GaAs (P-3m1), neutral As vacancy, 36-atom cell; rev-vdW-DF2; density of states N(E) averaged over approximately E_F ± 0.4 eV: 0.443 states/eV per atom
Na2NiO2 (Immm, orthorhombic), neutral Ni-site vacancy (V(Ni)), relative to the pure elements, supercell of 35 atoms; r2SCAN+rVV10 (remark: doubtful: it includes the strain energy of another functional's geometry); formation energy: 3.29 eV
TiMo (Cmmm, orthorhombic), (010) surface plane, 9.3 Å thick film; GGA-PBE; workfunction: 4.60 eV
Cd2ZnSeTe2 (P3m1, trigonal), (11-20) surface plane, 6.6 Å thick film; WC; E_vac − E_VBM: 5.30 eV
CdHgSSe (P3m1, trigonal), (11-20) surface plane, 6.5 Å thick film; GGA-PBEsol; computed band gap: 1.44 eV
In2BrI (Amm2), (110) surface, 9.8 Å film; optB88-vdW; electron affinity: 3.31 eV
B20 CoGe (P213), neutral Ge vacancy, 32-atom cell, Co-rich; PET-OMat-S (machine-learned potential); formation energy: 0.99 eV
Li2SeS (P63mc, hexagonal); PET-OMat-S (machine-learned potential); heat of formation: -0.91 eV atom⁻¹
PtNi3Al4 (P4/mmm), (110) surface, 8.2 Å film; GGA-PBEsol; computed band gap: 0.00 eV
Sn3SiO8 (Cmmm), neutral O vacancy (next to 3 Sn), 24-atom cell; r²SCAN; computed largest eigenvalue gap in the neighborhood of the Fermi level: 1.749 eV; computed energy gap between occupied and unoccupied states: 1.749 eV
W3Ni (Pm-3m), (111) surface, 4.5 Å film; GGA-PBEsol; mean distance to the closest neighbouring atom: 2.586 Å; film thickness (nucleus to nucleus): 2.183 Å; minimum atomic pair distance r_min: 2.575 Å
Sc2InAlN4 (P2/m, monoclinic), substitutional Mn on the Sc site (Mn(Sc)) (site 1 of 2), (001) biaxial strain ε_∥ = -0.5% (ordered-cell indexing), 1 of 8 sublattice sites; MACE-MPA-0 (machine-learned potential); substitution energy E_sub: 3.30 eV
Zn3HgTe4 (P-43m, cubic); RPBE; computed band gap: 0.58 eV
Ti (Fm-3m, cubic); GGA-PBEsol; density of states N(E) averaged over approximately E_F ± 0.4 eV: 1.622 states/eV per atom
SnSiC2 (P3m1, trigonal); GGA-PBE; wavenumber of the lowest-lying optical phonon at the Brillouin zone centre (negative if imaginary): 82.64 1/cm; average electronic part of the relative permittivity: 8.440
HfSnS4 (C2/m, monoclinic), two-dimensional (2D) nanosheet, 1-layer; GGA-PBEsol (remark: doubtful: it includes the strain energy of another functional's geometry); heat of formation: -0.94 eV atom⁻¹